Simulation summary

1. cesium sodium scandium hydride (Cs2NaScH6) (Fm-3m, no. 225): r2SCAN+rVV10 density 3.17 g/cm³, cohesive energy 2.50 eV/atom
2. yttrium scandium titanium germanide (Y2ScTiGe2) (Cmcm, no. 63): DFT-r2SCAN density 5.17 g/cm³, energy above competing phases 9 meV/atom, cohesive energy 4.94 eV/atom, states at Fermi level 0.47 per eV per atom
3. Ba3RbTe3Br (P4/mmm, no. 123): r2SCAN+rVV10 density 4.68 g/cm³, energy above competing phases 29 meV/atom, cohesive energy 4.12 eV/atom
4. scandium molybdenum oxide (ScMoO3) (R-3, no. 148): r2SCAN+U density 5.27 g/cm³, energy above competing phases 22 meV/atom
5. Ca4GeTeSeS3 (P4/nmm, no. 129): r2SCAN+rVV10 density 3.66 g/cm³, cohesive energy 4.66 eV/atom
6. La6Ge(OH)2As4 (R-3m), no spin: r2SCAN+D4 density 5.41 g/cm³, states at Fermi level 0.235 per eV per atom
7. magnesium hafnium titanium nitride (Mg2HfTiN4) (P2/m, no. 10): r2SCAN+rVV10 density 6.57 g/cm³, energy above competing phases 30 meV/atom, cohesive energy 5.96 eV/atom
8. potassium vanadium nitride (KVN2) (C2/c, no. 15): r2SCAN+rVV10 density 2.65 g/cm³, energy above competing phases 177 meV/atom, cohesive energy 4.67 eV/atom
9. SbAsS3 (P21/c, no. 14): r2SCAN+rVV10 density 3.91 g/cm³, energy above competing phases 18 meV/atom, cohesive energy 3.25 eV/atom; vs measured: density 4.02 g/cm³ (getchellite, from X-ray cell)
10. BeSiAs2 (Pmc21): DFT-r2SCAN density 4.10 g/cm³, energy above competing phases 16 meV/atom, cohesive energy 3.83 eV/atom
11. rock-salt CrN (Fm-3m, no. 225): DFT-r2SCAN density 6.17 g/cm³, energy above competing phases -315 meV/atom, cohesive energy 5.00 eV/atom; vs measured: density 6.1 g/cm³ (NaCl type, X-ray density, X-ray powder diffraction), cohesive energy 5.14 eV per atom (NaCl type)
12. Co4GeB (Pnma, no. 62), spin polarisation off: DFT-r2SCAN density 8.94 g/cm³, cohesive energy 4.73 eV/atom, states at Fermi level 1.574 per eV per atom